DFT results

r²SCAN run on monoclinic Y4SiTeS2 in P2/m finished: bare Drude plasma energy = 3.71 eV, smallest principal Drude plasma energy ħω_p = 2.93 eV, energy of the lowest-lying plasmon = 16.86 eV, percentage of solar radiation absorbed by an opaque slab = 58 %, daylight transmittance of a 10 nm film = 50 %, hyperbolic bandwidth = 0.00 eV
r²SCAN run on tetragonal WFe4Al3 in P4/mmm finished: ΔEf = -0.1 eV atom⁻¹
r2SCAN+rVV10 run on orthorhombic Cs2NaTlSb2 in Ibam finished: electron effective mass mn* (density of states) = 0.91 m₀, electron effective density of states (Nc) at 300 K = 2.2e+19 cm⁻³, E_CB2 − E_CB1 = 0.52 eV, hole effective mass mh* = 0.65 m₀, mh* (DOS) = 0.84 m₀, effective density of states for holes at T = 300 K = 1.9e+19 cm⁻³
r2SCAN+rVV10 run on Rb2H2Te in C2/c finished: electron effective mass mn* (density of states) = 2.4 m₀, electron effective density of states (Nc) at 300 K = 9.6e+19 cm⁻³, E_CB2 − E_CB1 = 0.16 eV, hole effective mass mh* = 6.4 m₀, mh* (DOS) = 11 m₀, effective density of states for holes at T = 300 K = 9.5e+20 cm⁻³
r²SCAN run on tetragonal Sr2Pd2Pt2P3 in I-4m2 finished: Vzz(Sr) = 1.54 ×10²¹ V/m², (Vxx − Vyy)/Vzz at the Sr site = 0.00, Sr quadrupolar coupling magnitude = 11.4 MHz, highest zero-field quadrupole resonance frequency of the Sr nuclei = 1.89 MHz
r²SCAN run on Cu2ZrIn in P63/mmc finished: bare Drude plasma energy = 3.54 eV, smallest principal Drude plasma energy ħω_p = 3.35 eV, energy of the lowest-lying plasmon = 13.55 eV, percentage of solar radiation absorbed by an opaque slab = 49 %, daylight transmittance of a 10 nm film = 21 %, hyperbolic bandwidth = 0.00 eV
r²SCAN run on orthorhombic Sc2Pt4GaGe in Amm2 finished: Im ε_inter at ħω = 0.5 eV = 27, Im ε_inter at ħω = 0.75 eV = 17, Im ε_inter at ħω = 1 eV = 15, Im ε_inter at ħω = 1.25 eV = 19, Im ε_inter at ħω = 1.5 eV = 22, Im ε_inter at ħω = 2 eV = 21
r2SCAN+rVV10 run on hexagonal Cs3K3Te2Se4 in P-62m finished: Cs 5p electron count per atom (filled states) = 6.0, VBM-referenced center of mass of the occupied Cs 5p partial DOS = -8.37 eV, K 3p electron count per atom (filled states) = 6.0, VBM-referenced center of mass of the occupied K 3p partial DOS = -13.76 eV, Te 5s electron count per atom (filled states) = 1.8, VBM-referenced center of mass of the occupied Te 5s partial DOS = -10.09 eV